Calculated properties

r2SCAN+rVV10 predicts that the band of the antisymmetric Ge-B stretch of BH2 bonded to two Ge (mixed with the motion of the slab's own bonds; one mode per cell) at the reacting site after the step B2H6(g) → BH3* + BH3(g) (at two bonded surface atoms (bare Ge and bare Ge)) on otherwise H-covered Ge(110) (1.4 nm² cell) (remark: the product may have lower forms) has a mean bond distance of the stretching bonds of 2.276 Å, a bond-projected interatomic force constant in Cartesian coordinates of 4.1 eV/Å² and a band composition (share of the assigned motion) of 77 %.

optB88-vdW//rev-vdW-DF2 predicts that the dissociation of MoP(PF3)3* into MoP(PF3)2* and PF3* on Mo/N-terminated β-Mo2N(001) (remark: the same calculation in rev-vdW-DF2 missed its lab check; the program warned about an electronic state; only an estimate, as no saddle converged; the top lies below the separated reactants or products) has a barrier height from the adsorbed reactant to the transition state of 0.24 eV.

optB88-vdW//rev-vdW-DF2 predicts that *CH3F → *CH3 + *F on the Co/Si-terminated CoSi2(110) facet (remark: the same calculation in rev-vdW-DF2 missed its lab check) has a barrier height from the adsorbed reactant to the transition state of 0.83 eV and an apparent activation energy relative to the gas-phase reactant of 0.50 eV.

r2SCAN gives ZrN [Fm-3m] (in uniaxial strain normal to (100), lateral lattice held) (remark: past the first instability in r2SCAN) an in-plane normal stress in the [010] direction at the highest stress (tensile positive, compressive negative) of 13.4 GPa, a tension-positive in-plane direct stress at right angles to [010] at the highest stress reached of 13.4 GPa, a d_min(Zr–N) at peak stress (neighbor pairs of the unstrained lattice) of 2.29 Å and a d_max(Zr–N) at peak stress over pairs that are neighbors at zero strain of 2.64 Å.

LDA on PBEsol geometries gives structurally amorphous Al3V (melt-quenched, collinear ferromagnetic initialisation) (remark: a learned potential made the glass) a mean site moment size of 0.00 Bohr magnetons and a largest atomic moment (magnitude) of 0.02 Bohr magnetons.

RPBE//rev-vdW-DF2 gives the reaction Ir(MeCp)(cod)* → Ir(MeCp)* + cod* on Ir(111) precovered with 5.6 CO per nm² (1.61 nm² cell, cod: 1,5-cyclooctadiene) (remark: a lower path, on which other bonds change too, may exist; DFT didn't follow the whole path; the reactant is unbound in this method, so this means little) a barrier height from the adsorbed reactant to the transition state of 2.55 eV.

r2SCAN gives F on O's site next to Hf on Al's site in α-Al2O3 [R-3c] (charge -2) (remark: such values missed their lab check) a defect-induced change in the 1s binding energy of one oxygen atom 3.1 Å from the center of the defect (initial-state model, relative to the perfect crystal) of -0.83 eV, an oxygen 1s initial-state core-level shift (CLS) in binding energy with respect to the pristine crystal, for the one atom with the lower value among 2 inequivalent types 3.2 Å from the center of the defect of -1.24 eV, an initial-state O 1s core-level shift (CLS, binding-energy scale) from pristine bulk for one atom in the shell 3.2 Å from the defect center, higher in value of the shell's 2 site classes of -1.16 eV, a defect-induced change in the 1s binding energy of one oxygen atom 3.4 Å from the center of the defect (initial-state model, relative to the perfect crystal) of -1.13 eV and a defect-induced change in the 1s binding energy of one oxygen atom 3.5 Å from the center of the defect (initial-state model, relative to the perfect crystal) of -0.70 eV.

G0W0@ωB97X-D3(BJ)//ωB97X-D3(BJ) predicts that gaseous NiF(acac) (name: (acetylacetonato)fluoronickel) (remark: not checked against measurements) has an EB of occupied level 1 (numbered from the HOMO, degenerate levels grouped) of 9.4 eV, an EB of occupied level 2 (numbered from the HOMO, degenerate levels grouped) of 10.0 eV, an EB of occupied level 3 (numbered from the HOMO, degenerate levels grouped) of 10.7 eV, an EB of occupied level 4 (numbered from the HOMO, degenerate levels grouped) of 10.8 eV, an EB of occupied level 5 (numbered from the HOMO, degenerate levels grouped) of 11.1 eV and an EB of occupied level 6 (numbered from the HOMO, degenerate levels grouped) of 11.2 eV.

r2SCAN+rVV10 predicts that the band of the Si-O stretch of OH bonded to Si (the lower in wavenumber of 2 such; one mode per cell) at the reacting site after the step O-H* + O-MoOCl3* → (O)2MoOCl2* + HCl (earlier: MoOCl4 binds at O-H and loses Cl as HCl) on a-SiO2 surface at a coverage of 4.1 OH/nm² (1.5 nm² surface cell) (remark: such values missed their lab check in r2SCAN+rVV10; one small patch, and a learned potential made the glass; the product may have lower forms) has a ν̃_harm of 924 cm-1 and a harmonic frequency ω of the deuterated analog (D for H) of 921 cm-1.

HSE06 ΔSCF on r2SCAN+rVV10 geometries predicts that a C atom (bonded to 3 H and N; one of 2 alike) of intact adsorbed HNMe2 on (001)-oriented monoclinic HfO2 after surface hydroxylation (7.6 × 10¹⁴ OH/cm² in bridging sites) (θ = 0.95 nm⁻²) (remark: not checked against measurements) has a C 1s binding-energy shift relative to gas-phase HNMe2 (C bonded to 3 H and N) of -0.77 eV.

PBEsol predicts that a random distribution of Ta on the Sc sublattice of Al3Sc (scandium trialuminide) [Pm-3m] (c = 5.8/100 per lattice site, or 23% relative to Sc sites only) has an RMS atomic displacement from lattice sites of 0.03 Å and a largest eigenvalue of the strain tensor relative to the volume-matched perfect crystal, in any cell, accurate to within 2 points of 0.1 %.

PBE0-D3(BJ)//ωB97X-D3(BJ) (ωB97X-V for some structures) gives the gas-phase reaction Ru(C6H6) + Si(OH)4 → RuH(OSi(OH)3)(C6H6) (second reactant: a molecular model of a silanol, in a model with no Si-H; surface modeled: silica) (remark: not checked against measurements; the new group bends back onto the metal, which a surface may not allow) a ΔH_rxn at 298 K of -174.2 kJ mol⁻¹.